{"compound": "monoclinic AlInO14Sc2Si4", "space_group": "No. 5", "method": "PBE0", "remark": "doubtful: it includes the strain energy of another functional's geometry", "ΔH_mix relative to ScInSi2O7 (C2) and ScAlSi2O7 (C2) [meV atom⁻¹]": 14.24}